First-principles data

K₂Cu₂HfTe₄ (space group P4₂/mcm, no. 132) by r2SCAN -> electronic permittivity by r2SCAN 6.01
realgar (As4S4) (space group P21/c) by r2SCAN+rVV10 -> density 3.60 g/cm³, energy above competing phases 22 meV/atom, cohesive energy 3.21 eV/atom [experiment: density = 3.48 g/cm³ (realgar, specific gravity)]
Cs₉PTe₃ (space group Pm-3m, no. 221) by r2SCAN+rVV10 -> formation energy -0.97 eV per atom
CuHg₂InS₄ (space group Pmn2₁, no. 31) by HSE06 -> theoretical band gap 0.73 eV